Relaxed structures from a DFT study of Cl substituting for Co at the coincidence interface of B20 CoSi(001) with Ru(0001)

They can include metastable forms and reference structures, such as a clean host or a free molecule. Learned potentials proposed many of the starting structures, and made any amorphous part.

A periodic cell (ClCo59Ru60Si60), relaxed in r2SCAN with the first 35 atoms held:
180
Lattice="8.7644 4.3822 0 -4.3822 8.7644 0 -0.4454 -0.5317 22.0139" pbc="T T T"
Ru 6.152 5.039 18.235
Ru -1.704 7.624 18.247
Ru 2.967 8.652 18.239
Ru 4.85 10.353 18.237
Ru 2.068 1.656 18.336
Ru 1.381 4.234 18.259
Ru 0.808 6.862 18.334
Ru 5.459 7.745 18.303
Ru 2.334 11.246 18.254
Ru 4.05 3.344 18.369
Ru -1.215 5.095 18.37
Ru 0.221 9.456 18.442
Ru -0.606 2.473 18.492
Ru -0.081 -0.174 18.567
Ru 3.491 5.972 18.563
Si 1.518 5.778 20.31
Si -2.846 5.906 20.283
Si 5.727 5.969 20.322
Co 2.265 7.986 20.345
Si 1.44 10.272 20.301
Co 2.367 3.61 20.377
Co -2.054 3.701 20.404
Co 6.685 3.731 20.366
Co -2.191 8.228 20.38
Si 1.256 1.531 20.461
Si 0.102 3.701 20.8
Si 4.454 8.05 20.829
Si 0.047 8.065 20.764
Si 4.497 3.641 21.019
Co -0.761 5.935 21.112
Si -4.341 8.024 21.062
Co 3.595 10.253 21.07
Co -0.853 1.538 21.203
Co 3.602 5.895 21.247
Co -0.76 10.262 21.161
Co -2.581 5.516 0.396
Co 1.811 5.458 0.416
Co 6.186 5.505 0.448
Co 1.816 9.855 0.392
Co 1.789 1.128 0.494
Si 2.703 3.33 0.505
Si -1.684 7.747 0.453
Si 2.677 7.712 0.485
Si 7.057 7.757 0.496
Si 2.699 12.104 0.465
Si -0.325 5.551 1.229
Si 4.057 9.925 1.228
Si -0.348 1.181 1.29
Co 4.946 3.297 1.338
Si 4.065 5.544 1.306
Co -3.845 7.689 1.325
Co 0.549 7.688 1.329
Si -0.312 9.915 1.254
Co 0.551 3.319 1.361
Co 4.937 7.703 1.357
Co 2.735 4.248 2.619
Co 7.11 4.244 2.605
Co -1.652 4.265 2.604
Si -2.517 6.397 2.63
Si 1.859 6.385 2.649
Co -1.647 8.629 2.602
Co 2.731 8.632 2.592
Si 1.867 10.762 2.643
Si 1.863 2.015 2.673
Si 6.24 6.394 2.667
Co -0.389 2.078 3.525
Co 4.005 2.072 3.513
Si 0.491 4.221 3.47
Si 4.88 4.209 3.476
Co -0.382 6.456 3.5
Co 3.998 6.454 3.526
Si -3.889 8.599 3.458
Si 0.498 8.598 3.453
Si 4.868 8.604 3.464
Co 3.997 10.841 3.503
Co 1.805 1.169 4.795
Si -1.714 3.403 4.831
Co -2.583 5.562 4.774
Co 1.819 5.551 4.799
Co 6.176 5.557 4.806
Si -1.695 7.801 4.824
Si 2.686 7.791 4.833
Co 1.813 9.935 4.79
Si 2.679 12.177 4.842
Si 2.69 3.407 4.854
Si -0.321 5.626 5.629
Si -0.319 9.998 5.647
Si 4.053 10.012 5.648
Si -0.337 1.242 5.66
Co 0.546 3.369 5.709
Co 4.919 3.375 5.717
Si 4.053 5.61 5.676
Co 4.92 7.741 5.715
Co -3.855 7.781 5.696
Co 0.552 7.755 5.683
Co -1.653 4.337 6.914
Co -1.632 8.705 6.95
Co 2.751 8.695 6.949
Si 1.865 2.058 7.05
Co 2.763 4.307 6.999
Co 7.121 4.327 6.957
Si -2.513 6.503 6.974
Si 1.877 10.851 7.042
Si 6.21 6.43 7.123
Si 1.882 6.469 7.059
Si 0.54 4.314 7.782
Co -0.381 6.531 7.828
Si -3.899 8.671 7.85
Si 0.528 8.652 7.794
Si 4.848 8.684 7.809
Co -0.393 2.114 7.9
Co 3.996 2.085 7.89
Si 4.895 4.217 7.88
Co 3.977 10.941 7.878
Co 4 6.547 7.978
Co -2.581 5.651 9.028
Si -1.506 3.674 9.059
Co 1.918 9.93 9.135
Co 1.906 1.167 9.202
Co 1.818 5.569 9.165
Co 6.203 5.414 9.267
Si 2.635 3.382 9.38
Si -1.611 7.824 9.406
Si 2.794 7.82 9.468
Si 2.693 12.134 9.82
Co 0.636 7.735 9.895
Si -0.192 1.292 10.036
Co 4.806 3.248 10.01
Co 0.466 3.547 9.999
Si 3.925 5.454 10.01
Si -0.478 5.699 10.015
Co -3.755 7.821 9.951
Si -0.215 9.81 9.995
Si 4.099 10.106 10.027
Cl 5.658 7.536 10.565
Ru -2.28 6.218 11.81
Ru 2.386 7.045 11.832
Ru 2.96 4.338 11.858
Ru 1.793 9.651 11.872
Ru -1.462 3.549 12.038
Ru -2.856 8.815 12.027
Ru 4.381 8.833 12.002
Ru 3.51 1.819 12.07
Ru 0.44 5.258 12.093
Ru 7.612 5.271 12.091
Ru 5.029 6.058 12.094
Ru -0.265 7.94 12.08
Ru 3.825 11.45 12.054
Ru 0.959 2.597 12.157
Ru 5.674 3.561 12.167
Ru 4.045 3.315 14.145
Ru -1.209 5.04 14.093
Ru 3.431 5.907 14.108
Ru 0.864 6.813 14.117
Ru -1.824 7.648 14.106
Ru 2.874 8.507 14.051
Ru -4.378 8.564 14.144
Ru 0.253 9.439 14.082
Ru 4.941 10.291 14.079
Ru 2.314 11.128 14.14
Ru 2.044 1.512 14.235
Ru -0.605 2.399 14.157
Ru 1.476 4.138 14.197
Ru 6.122 5.044 14.248
Ru 5.559 7.66 14.155
Ru 5.599 3.55 16.222
Ru 0.33 5.363 16.208
Ru -2.267 6.183 16.21
Ru 4.983 6.232 16.247
Ru -0.227 7.982 16.178
Ru 4.441 8.842 16.16
Ru 1.804 9.677 16.206
Ru 3.865 11.507 16.188
Ru 3.619 1.833 16.252
Ru 0.912 2.698 16.284
Ru -1.675 3.575 16.272
Ru 3.011 4.487 16.279
Ru 7.738 5.344 16.297
Ru 2.414 7.082 16.27
Ru -2.848 8.806 16.287

A periodic cell (ClCo59Ru60Si60), relaxed in r2SCAN with the first 35 atoms held:
180
Lattice="8.7644 4.3822 0 -4.3822 8.7644 0 -0.4454 -0.5317 22.0139" pbc="T T T"
Ru 6.152 5.039 18.235
Ru -1.704 7.624 18.247
Ru 2.967 8.652 18.239
Ru 4.85 10.353 18.237
Ru 2.068 1.656 18.336
Ru 1.381 4.234 18.259
Ru 0.808 6.862 18.334
Ru 5.459 7.745 18.303
Ru 2.334 11.246 18.254
Ru 4.05 3.344 18.369
Ru -1.215 5.095 18.37
Ru 0.221 9.456 18.442
Ru -0.606 2.473 18.492
Ru -0.081 -0.174 18.567
Ru 3.491 5.972 18.563
Si 1.518 5.778 20.31
Si -2.846 5.906 20.283
Si 5.727 5.969 20.322
Co 2.265 7.986 20.345
Si 1.44 10.272 20.301
Co 2.367 3.61 20.377
Co -2.054 3.701 20.404
Co 6.685 3.731 20.366
Co -2.191 8.228 20.38
Si 1.256 1.531 20.461
Si 0.102 3.701 20.8
Si 4.454 8.05 20.829
Si 0.047 8.065 20.764
Si 4.497 3.641 21.019
Co -0.761 5.935 21.112
Si -4.341 8.024 21.062
Co 3.595 10.253 21.07
Co -0.853 1.538 21.203
Co 3.602 5.895 21.247
Co -0.76 10.262 21.161
Co 1.821 5.446 0.414
Co -2.57 5.504 0.394
Co 6.196 5.493 0.445
Co 1.825 9.841 0.389
Co 1.801 1.115 0.492
Si 2.712 3.317 0.504
Si -1.698 3.364 0.496
Si -1.675 7.734 0.453
Si 2.684 7.7 0.486
Si 2.709 12.091 0.463
Si -0.313 5.529 1.227
Si 4.07 9.903 1.226
Si -0.335 1.159 1.285
Co 4.96 3.274 1.335
Si 4.076 5.523 1.302
Co -3.83 7.663 1.325
Co 0.561 7.663 1.331
Si -0.3 9.892 1.251
Co 0.566 3.295 1.36
Co 4.951 7.681 1.358
Co -1.63 4.234 2.607
Co 2.755 4.216 2.618
Co 7.136 4.21 2.601
Si -2.496 6.363 2.635
Si 1.877 6.354 2.649
Co -1.625 8.596 2.605
Co 2.752 8.602 2.594
Si 1.888 10.732 2.639
Si 1.883 1.982 2.673
Si 6.263 6.365 2.661
Co -0.363 2.033 3.521
Co 4.03 2.033 3.512
Si 0.513 4.18 3.469
Si 4.901 4.168 3.469
Co -0.359 6.41 3.508
Co 4.02 6.412 3.52
Si -3.862 8.556 3.458
Si 0.518 8.557 3.457
Si 4.893 8.564 3.467
Co 4.025 10.796 3.5
Co 1.839 1.12 4.793
Si -1.675 3.357 4.837
Co -2.537 5.502 4.789
Co 1.845 5.501 4.794
Co 6.219 5.496 4.782
Si -1.663 7.744 4.827
Si 2.714 7.742 4.829
Co 1.841 9.889 4.782
Si 2.713 12.122 4.833
Si 2.719 3.36 4.855
Si -0.293 1.171 5.649
Si -0.29 5.556 5.646
Si 4.085 9.948 5.639
Si -0.292 9.955 5.645
Co 0.575 3.309 5.693
Co 4.955 3.327 5.713
Si 4.083 5.553 5.66
Co -3.806 7.698 5.691
Co 0.586 7.695 5.684
Co 4.956 7.692 5.705
Co -1.606 8.646 6.944
Co 2.786 8.636 6.947
Co -1.598 4.218 6.971
Co 2.796 4.247 6.992
Co 7.168 4.245 6.954
Si 6.269 6.319 7.02
Si -2.481 6.389 7.014
Si 1.917 10.802 7.028
Si 1.89 2.027 7.074
Si 1.917 6.396 7.064
Si 0.567 4.202 7.799
Co -0.322 6.443 7.849
Si -3.845 8.576 7.817
Si 0.565 8.619 7.761
Si 4.878 8.599 7.82
Co -0.341 2.032 7.902
Co 4.026 2.054 7.891
Si 4.931 4.175 7.898
Co 4.066 6.423 7.893
Co 4.03 10.83 7.877
Si -1.836 3.299 9.074
Co -2.526 5.5 9.1
Co 1.93 9.901 9.103
Co 1.895 1.162 9.214
Co 1.827 5.495 9.183
Si -1.597 7.882 9.184
Co 6.293 5.426 9.285
Si 2.819 7.788 9.34
Si 2.653 3.331 9.478
Si 2.742 12.025 9.746
Co -3.676 7.634 9.901
Co 0.696 7.778 9.876
Si -0.188 0.941 9.991
Co 4.872 3.226 10.006
Si 4.054 5.548 10.014
Co 4.976 7.684 10.021
Si -0.209 9.81 9.998
Si -0.551 5.985 10.075
Si 4.113 9.916 10.062
Cl -0.13 3.691 10.583
Ru 2.985 4.394 11.752
Ru 1.781 9.677 11.788
Ru -2.324 6.238 11.859
Ru 2.355 7.099 11.927
Ru 1.097 2.533 12.031
Ru -1.926 3.578 12.024
Ru -2.919 8.795 12.041
Ru 3.823 11.491 12.024
Ru 3.539 1.847 12.081
Ru 0.396 5.366 12.088
Ru 7.566 5.355 12.073
Ru 5.042 6.199 12.129
Ru -0.258 7.948 12.087
Ru 5.647 3.633 12.158
Ru 4.402 8.806 12.155
Ru -0.035 -0.176 14.122
Ru -0.609 2.455 14.099
Ru 4.04 3.346 14.135
Ru -1.234 5.043 14.112
Ru 3.426 5.928 14.119
Ru 0.851 6.823 14.125
Ru -1.827 7.67 14.108
Ru 2.831 8.548 14.092
Ru 0.256 9.455 14.09
Ru 4.919 10.352 14.124
Ru 2.295 11.162 14.12
Ru 2.021 1.538 14.211
Ru 1.471 4.144 14.164
Ru 5.528 7.678 14.21
Ru 6.106 5.079 14.256
Ru 3.606 1.844 16.25
Ru 5.596 3.561 16.223
Ru 0.33 5.366 16.21
Ru -2.269 6.199 16.206
Ru -0.233 7.993 16.188
Ru 4.429 8.86 16.182
Ru 1.794 9.703 16.213
Ru 3.844 11.535 16.193
Ru 0.905 2.712 16.27
Ru -1.678 3.583 16.279
Ru 2.993 4.493 16.27
Ru 7.735 5.371 16.268
Ru 4.966 6.231 16.273
Ru 2.402 7.092 16.277
Ru -2.861 8.818 16.284

A slab (ClCo59Ru60Si60, net moment 2.9 μB), relaxed in r2SCAN with the first 35 atoms held:
180
Lattice="8.7644 4.3822 0 -4.3822 8.7644 0 0 0 33.05" pbc="T T F"
Ru 1.381 4.234 12.715
Ru 6.152 5.039 12.69
Ru -1.704 7.624 12.703
Ru 2.967 8.652 12.695
Ru 4.85 10.353 12.693
Ru 2.334 11.246 12.71
Ru 2.068 1.656 12.791
Ru 4.05 3.344 12.825
Ru -1.215 5.095 12.826
Ru 0.808 6.862 12.789
Ru 5.459 7.745 12.759
Ru -0.606 2.473 12.948
Ru 0.221 9.456 12.897
Ru 3.491 5.972 13.019
Ru 4.301 12.973 13.023
Si -2.846 5.906 14.739
Co 2.367 3.61 14.833
Co 6.685 3.731 14.821
Si 1.518 5.778 14.766
Si 5.727 5.969 14.778
Co 2.265 7.986 14.801
Co -2.191 8.228 14.836
Si 1.44 10.272 14.757
Si 1.256 1.531 14.917
Co 6.71 8.083 14.86
Si 0.047 8.065 15.22
Si 0.102 3.701 15.255
Si 4.454 8.05 15.285
Si 4.497 3.641 15.475
Co 3.595 10.253 15.525
Si 4.423 12.406 15.517
Co -0.761 5.935 15.567
Co -0.76 10.262 15.617
Co 3.602 5.895 15.703
Co 7.911 5.92 15.659
Cl 0.731 10.908 4.581
Ru 3.572 1.845 6.496
Ru 0.925 2.722 6.537
Ru -1.686 3.593 6.516
Ru 5.606 3.612 6.517
Ru 2.947 4.511 6.528
Ru 0.357 5.339 6.53
Ru 7.675 5.361 6.523
Ru -2.272 6.228 6.519
Ru 5.017 6.235 6.528
Ru 2.402 7.088 6.517
Ru -0.236 7.936 6.523
Ru 4.454 8.843 6.513
Ru -2.868 8.86 6.525
Ru 1.809 9.742 6.489
Ru 3.916 11.495 6.497
Ru 2.893 8.57 8.548
Ru 0.26 9.468 8.543
Ru 4.931 10.354 8.542
Ru 2.013 1.568 8.583
Ru -0.611 2.451 8.566
Ru 4.038 3.34 8.559
Ru 1.442 4.203 8.589
Ru -1.2 5.059 8.572
Ru 6.122 5.096 8.575
Ru 3.468 5.955 8.575
Ru 0.855 6.834 8.566
Ru -1.78 7.709 8.558
Ru 5.53 7.703 8.553
Ru 2.327 11.213 8.552
Ru 4.368 12.982 8.557
Ru 5.6 3.593 10.639
Ru -0.216 8.008 10.644
Ru 4.456 8.858 10.622
Ru 3.86 11.543 10.648
Ru 3.597 1.861 10.679
Ru 0.915 2.719 10.718
Ru -1.684 3.588 10.723
Ru 3.015 4.5 10.731
Ru 0.329 5.379 10.677
Ru 7.725 5.371 10.719
Ru -2.267 6.214 10.659
Ru 5.005 6.241 10.694
Ru 2.412 7.103 10.722
Ru -2.849 8.847 10.722
Ru 1.804 9.726 10.653
Co 1.347 4.911 16.892
Co 5.728 4.955 16.925
Si -2.146 7.192 16.929
Co 1.349 9.298 16.873
Co 5.713 9.343 16.878
Si 2.245 11.55 16.941
Si 2.249 2.776 16.978
Si 2.219 7.156 16.966
Si 6.597 7.202 16.97
Co -3.053 9.343 16.971
Si -0.788 4.982 17.712
Si -0.777 9.349 17.741
Si 3.592 9.357 17.72
Co 0.101 2.74 17.844
Co 4.497 2.718 17.819
Si 3.605 4.975 17.787
Si 7.958 4.989 17.771
Co 0.094 7.105 17.825
Co 4.485 7.124 17.849
Co 4.467 11.489 17.806
Co 2.278 3.663 19.099
Co 6.656 3.655 19.091
Si 1.401 5.797 19.148
Co -2.098 8.039 19.092
Co 2.269 8.05 19.083
Co 6.657 8.065 19.085
Si 1.406 10.176 19.145
Si 5.785 10.191 19.134
Si 1.406 1.421 19.168
Si 5.786 5.805 19.16
Si 0.03 3.617 19.967
Si 4.424 3.605 19.969
Co -0.846 5.854 20.007
Co 3.542 5.852 20.023
Co 7.922 5.852 20.017
Si 0.035 7.996 19.965
Si 4.409 8.004 19.964
Co -0.833 10.233 20.019
Co 3.543 10.237 20.008
Si 4.42 12.373 19.958
Si 2.226 2.79 21.343
Co 1.355 4.932 21.29
Co 5.739 4.932 21.296
Si -2.155 7.173 21.345
Si 2.222 7.177 21.339
Si 6.61 7.176 21.338
Co -3.026 9.309 21.297
Co 1.349 9.319 21.301
Co 5.733 9.313 21.293
Si 2.223 11.553 21.346
Si -0.782 4.979 22.145
Co 0.081 2.74 22.209
Co 4.464 2.745 22.218
Si 3.604 4.981 22.155
Si 7.978 4.979 22.154
Co 0.081 7.126 22.202
Co 4.471 7.139 22.207
Si -0.787 9.367 22.16
Si 3.59 9.376 22.15
Co 4.465 11.515 22.209
Si 1.395 1.417 23.549
Co 2.283 3.666 23.484
Co 6.666 3.674 23.491
Si 1.397 5.806 23.547
Si 5.783 5.814 23.546
Co -2.095 8.054 23.496
Co 2.279 8.062 23.479
Co 6.667 8.057 23.483
Si 1.381 10.203 23.581
Si 5.778 10.204 23.553
Si 0.047 7.969 24.342
Si 0.039 3.608 24.36
Si 4.394 3.601 24.403
Co -0.846 5.81 24.365
Co 7.917 5.839 24.389
Co 3.531 5.867 24.356
Si 4.404 8.01 24.352
Co -0.849 10.245 24.426
Co 3.529 10.225 24.381
Si 4.407 12.376 24.381
Co 5.727 4.889 25.642
Co 5.76 9.294 25.649
Co 1.43 4.888 25.678
Co -2.997 9.295 25.684
Co 1.362 9.297 25.676
Si 2.216 2.757 25.78
Si -2.149 7.095 25.905
Si 6.659 7.147 25.933
Si 2.279 7.155 25.949
Si 2.177 11.509 25.884
Co 0.078 7.036 26.437
Co 0.071 2.698 26.501
Si -0.757 4.895 26.531
Si 3.634 5.031 26.536
Co 4.48 7.132 26.471
Si -0.797 9.121 26.454
Si 3.6 9.304 26.543
Co 4.405 11.475 26.509
Si 7.972 4.915 26.554

A slab (ClCo59Ru60Si60, net moment 2.9 μB), relaxed in r2SCAN with the first 35 atoms held:
180
Lattice="8.7644 4.3822 0 -4.3822 8.7644 0 0 0 33.05" pbc="T T F"
Ru 1.381 4.234 12.715
Ru 6.152 5.039 12.69
Ru -1.704 7.624 12.703
Ru 2.967 8.652 12.695
Ru 4.85 10.353 12.693
Ru 2.334 11.246 12.71
Ru 2.068 1.656 12.791
Ru 4.05 3.344 12.825
Ru -1.215 5.095 12.826
Ru 0.808 6.862 12.789
Ru 5.459 7.745 12.759
Ru -0.606 2.473 12.948
Ru 0.221 9.456 12.897
Ru 3.491 5.972 13.019
Ru 4.301 12.973 13.023
Si -2.846 5.906 14.739
Co 2.367 3.61 14.833
Co 6.685 3.731 14.821
Si 1.518 5.778 14.766
Si 5.727 5.969 14.778
Co 2.265 7.986 14.801
Co -2.191 8.228 14.836
Si 1.44 10.272 14.757
Si 1.256 1.531 14.917
Co 6.71 8.083 14.86
Si 0.047 8.065 15.22
Si 0.102 3.701 15.255
Si 4.454 8.05 15.285
Si 4.497 3.641 15.475
Co 3.595 10.253 15.525
Si 4.423 12.406 15.517
Co -0.761 5.935 15.567
Co -0.76 10.262 15.617
Co 3.602 5.895 15.703
Co 7.911 5.92 15.659
Ru 3.56 1.848 6.515
Ru 0.938 2.722 6.538
Ru -1.685 3.59 6.514
Ru 5.608 3.609 6.527
Ru 2.986 4.475 6.525
Ru 0.352 5.346 6.526
Ru 7.66 5.352 6.518
Ru -2.261 6.231 6.516
Ru 5.024 6.222 6.523
Ru 2.401 7.101 6.514
Ru -0.224 7.974 6.512
Ru -2.86 8.87 6.523
Ru 4.44 8.851 6.514
Ru 1.824 9.736 6.506
Ru 3.861 11.489 6.497
Ru 0.265 9.476 8.542
Ru 4.936 10.357 8.539
Ru 2.021 1.57 8.588
Ru -0.616 2.453 8.569
Ru 4.048 3.336 8.559
Ru 1.441 4.206 8.585
Ru -1.198 5.064 8.564
Ru 6.12 5.086 8.575
Ru 3.471 5.956 8.578
Ru 0.857 6.834 8.563
Ru -1.781 7.71 8.556
Ru 5.536 7.702 8.555
Ru 2.885 8.577 8.551
Ru 2.316 11.214 8.555
Ru 4.367 12.985 8.56
Ru 5.598 3.591 10.648
Ru -0.217 8.008 10.644
Ru 4.456 8.858 10.617
Ru 3.861 11.544 10.65
Ru 3.6 1.861 10.687
Ru 0.913 2.722 10.715
Ru -1.683 3.592 10.719
Ru 3.012 4.502 10.732
Ru 0.328 5.379 10.673
Ru 7.723 5.372 10.716
Ru -2.267 6.214 10.656
Ru 5.006 6.242 10.69
Ru 2.413 7.102 10.719
Ru -2.85 8.847 10.721
Ru 1.802 9.728 10.663
Co 1.347 4.911 16.892
Co 5.728 4.955 16.925
Si -2.146 7.192 16.929
Co 1.348 9.298 16.874
Co 5.712 9.343 16.878
Si 2.244 11.55 16.942
Si 2.249 2.776 16.979
Si 2.219 7.157 16.966
Si 6.597 7.201 16.969
Co -3.053 9.343 16.971
Si -0.788 4.982 17.711
Si -0.777 9.351 17.742
Si 3.591 9.358 17.72
Co 0.101 2.74 17.844
Co 4.497 2.718 17.819
Si 3.606 4.975 17.787
Si 7.958 4.989 17.772
Co 0.093 7.105 17.825
Co 4.486 7.124 17.848
Co 4.466 11.49 17.806
Co 2.279 3.663 19.101
Co 6.656 3.655 19.091
Si 1.401 5.796 19.147
Co -2.098 8.039 19.091
Co 2.269 8.05 19.082
Co 6.657 8.065 19.084
Si 1.405 10.176 19.146
Si 5.784 10.191 19.133
Si 1.407 1.422 19.17
Si 5.786 5.805 19.161
Si 0.03 3.616 19.967
Si 4.424 3.604 19.972
Co -0.848 5.854 20.003
Co 3.542 5.851 20.023
Co 7.922 5.853 20.017
Si 0.034 7.996 19.965
Si 4.41 8.004 19.964
Co -0.833 10.235 20.022
Co 3.543 10.238 20.008
Si 4.42 12.375 19.959
Si 2.225 2.791 21.347
Co 1.353 4.934 21.288
Co 5.739 4.931 21.295
Si -2.154 7.175 21.344
Si 2.221 7.175 21.333
Si 6.612 7.176 21.338
Co -3.025 9.311 21.3
Co 1.345 9.32 21.299
Co 5.734 9.314 21.291
Si 2.22 11.553 21.348
Si -0.783 4.983 22.145
Si 3.592 9.378 22.147
Co 0.081 2.744 22.209
Co 4.46 2.739 22.231
Si 3.604 4.98 22.155
Si 7.977 4.981 22.156
Co 0.077 7.124 22.198
Co 4.477 7.138 22.205
Si -0.786 9.37 22.169
Co 4.468 11.519 22.207
Co 2.282 3.67 23.486
Co 6.66 3.674 23.49
Si 1.397 5.812 23.544
Si 5.78 5.812 23.549
Co -2.083 8.058 23.5
Co 2.284 8.052 23.456
Co 6.667 8.064 23.482
Si 1.401 1.42 23.553
Si 1.382 10.198 23.579
Si 5.779 10.209 23.554
Si 0.053 7.973 24.344
Si 4.404 8.019 24.349
Si 0.033 3.616 24.36
Si 4.393 3.595 24.415
Co -0.847 5.826 24.372
Co 7.907 5.849 24.383
Co 3.534 5.871 24.351
Co 3.53 10.228 24.37
Si 4.397 12.375 24.377
Co -0.849 10.242 24.497
Co 1.378 9.282 25.643
Co 5.762 9.31 25.649
Co 1.426 4.896 25.674
Co 5.725 4.889 25.65
Co -3.019 9.282 25.653
Si 2.184 2.759 25.765
Si -2.132 7.14 25.944
Si 2.282 7.167 25.931
Si 6.657 7.155 25.934
Si 2.152 11.487 25.887
Co 0.063 2.705 26.504
Si -0.763 4.905 26.536
Si 7.974 4.923 26.544
Si 3.623 5.048 26.531
Co 0.09 7.045 26.462
Co 4.482 7.14 26.463
Si 3.594 9.307 26.53
Co 4.397 11.476 26.504
Si -0.745 9.182 26.6
Cl -0.906 9.974 28.536

A slab (ClCo59Ru60Si60, net moment 1.3 μB), relaxed in r2SCAN with the first 35 atoms held:
180
Lattice="8.7644 4.3822 0 -4.3822 8.7644 0 0 0 33.05" pbc="T T F"
Ru 1.381 4.234 12.715
Ru 6.152 5.039 12.69
Ru -1.704 7.624 12.703
Ru 2.967 8.652 12.695
Ru 4.85 10.353 12.693
Ru 2.334 11.246 12.71
Ru 2.068 1.656 12.791
Ru 4.05 3.344 12.825
Ru -1.215 5.095 12.826
Ru 0.808 6.862 12.789
Ru 5.459 7.745 12.759
Ru -0.606 2.473 12.948
Ru 0.221 9.456 12.897
Ru 3.491 5.972 13.019
Ru 4.301 12.973 13.023
Si -2.846 5.906 14.739
Co 2.367 3.61 14.833
Co 6.685 3.731 14.821
Si 1.518 5.778 14.766
Si 5.727 5.969 14.778
Co 2.265 7.986 14.801
Co -2.191 8.228 14.836
Si 1.44 10.272 14.757
Si 1.256 1.531 14.917
Co 6.71 8.083 14.86
Si 0.047 8.065 15.22
Si 0.102 3.701 15.255
Si 4.454 8.05 15.285
Si 4.497 3.641 15.475
Co 3.595 10.253 15.525
Si 4.423 12.406 15.517
Co -0.761 5.935 15.567
Co -0.76 10.262 15.617
Co 3.602 5.895 15.703
Co 7.911 5.92 15.659
Ru 3.56 1.848 6.515
Ru 0.938 2.722 6.538
Ru -1.685 3.59 6.514
Ru 5.607 3.609 6.527
Ru 2.986 4.474 6.525
Ru 0.352 5.345 6.526
Ru 7.66 5.352 6.518
Ru -2.261 6.231 6.516
Ru 5.024 6.222 6.523
Ru 2.401 7.101 6.514
Ru -0.224 7.974 6.512
Ru -2.86 8.87 6.523
Ru 4.44 8.851 6.514
Ru 1.824 9.736 6.506
Ru 3.861 11.489 6.497
Ru 0.264 9.476 8.542
Ru 4.935 10.357 8.539
Ru 2.021 1.57 8.588
Ru -0.616 2.453 8.569
Ru 4.048 3.336 8.559
Ru 1.441 4.206 8.585
Ru -1.198 5.064 8.564
Ru 6.119 5.086 8.575
Ru 3.47 5.956 8.578
Ru 0.857 6.834 8.563
Ru -1.781 7.71 8.556
Ru 5.536 7.702 8.555
Ru 2.885 8.577 8.551
Ru 2.316 11.214 8.555
Ru 4.367 12.985 8.56
Ru 5.598 3.591 10.648
Ru -0.217 8.007 10.644
Ru 4.456 8.858 10.617
Ru 3.862 11.544 10.65
Ru 3.6 1.861 10.687
Ru 0.913 2.722 10.715
Ru -1.683 3.592 10.719
Ru 3.012 4.502 10.732
Ru 0.328 5.379 10.673
Ru 7.723 5.372 10.716
Ru -2.267 6.214 10.656
Ru 5.006 6.242 10.69
Ru 2.413 7.102 10.719
Ru -2.85 8.847 10.721
Ru 1.802 9.728 10.663
Co 1.346 4.91 16.892
Co 5.728 4.955 16.925
Si -2.145 7.193 16.929
Co 1.351 9.299 16.873
Co 5.712 9.342 16.879
Si 2.245 11.55 16.941
Si 2.249 2.776 16.979
Si 2.219 7.156 16.965
Si 6.597 7.201 16.969
Co -3.054 9.344 16.97
Si -0.788 4.983 17.713
Si -0.776 9.349 17.74
Si 3.591 9.358 17.721
Co 0.1 2.74 17.846
Co 4.497 2.719 17.819
Si 3.605 4.974 17.787
Si 7.958 4.989 17.772
Co 0.094 7.106 17.82
Co 4.486 7.123 17.85
Co 4.467 11.49 17.805
Co 2.276 3.666 19.101
Co 6.656 3.657 19.091
Si 1.399 5.796 19.148
Co -2.1 8.04 19.09
Co 2.272 8.046 19.082
Co 6.657 8.063 19.085
Si 1.407 10.175 19.142
Si 5.785 10.191 19.135
Si 1.405 1.423 19.169
Si 5.784 5.804 19.164
Si 0.029 3.619 19.971
Si 4.423 3.606 19.97
Co -0.842 5.849 20.003
Co 3.54 5.849 20.022
Co 7.919 5.86 20.021
Si 0.034 7.992 19.96
Si 4.41 8.001 19.968
Co -0.836 10.233 20.014
Co 3.544 10.236 20.007
Si 4.419 12.376 19.956
Co 1.355 4.932 21.297
Co 5.732 4.935 21.303
Si -2.153 7.172 21.336
Si 2.222 7.172 21.337
Si 6.6 7.176 21.35
Co -3.033 9.311 21.298
Co 1.358 9.312 21.285
Co 5.737 9.317 21.287
Si 2.227 11.555 21.341
Si 2.227 2.79 21.35
Si -0.791 4.981 22.149
Si -0.78 9.359 22.145
Si 3.603 9.367 22.148
Co 4.465 2.74 22.204
Co 0.082 2.753 22.213
Si 3.595 4.981 22.162
Si 7.972 4.991 22.155
Co 0.08 7.12 22.205
Co 4.46 7.125 22.212
Co 4.472 11.52 22.205
Co 2.291 3.669 23.502
Co 6.66 3.673 23.483
Si 1.392 5.794 23.546
Co 2.287 8.048 23.473
Co -2.091 8.057 23.483
Co 6.66 8.057 23.486
Si 1.404 10.187 23.548
Si 5.78 10.195 23.545
Si 1.399 1.44 23.555
Si 5.762 5.821 23.579
Si 4.436 3.584 24.343
Si 4.407 12.398 24.34
Si 0.017 3.614 24.377
Co -0.851 5.841 24.386
Co 7.905 5.847 24.379
Co 3.533 5.858 24.424
Si 0.041 7.989 24.359
Si 4.388 7.976 24.41
Co -0.837 10.191 24.371
Co 3.53 10.24 24.363
Co -2.999 9.298 25.647
Co 5.701 9.278 25.634
Co 1.378 4.909 25.682
Co 5.739 4.921 25.681
Si 2.194 7.134 25.745
Co 1.451 9.268 25.666
Si 2.23 2.708 25.909
Si -2.107 7.14 25.945
Si 6.534 7.14 25.891
Si 2.274 11.531 25.939
Co 4.459 2.648 26.443
Co 4.476 11.519 26.423
Co 0.013 2.71 26.497
Si 3.578 4.732 26.451
Si -0.817 4.914 26.544
Si 7.983 4.913 26.522
Co 0.07 7.076 26.504
Si -0.746 9.27 26.53
Si 3.642 9.424 26.661
Cl 3.514 8.886 28.691
